Computed values

According to DFT-PBEsol, Mn diffusion along the Σ13 (431)[-111] symmetric tilt grain boundary in fcc Cu (remark: the same calculation in r2SCAN missed its lab check; may depend on the cell's width) has an activation energy in the easiest direction minus the bulk's of -0.41 eV and an activation energy in the easiest direction minus the bulk's, plus the segregation energy of -0.69 eV.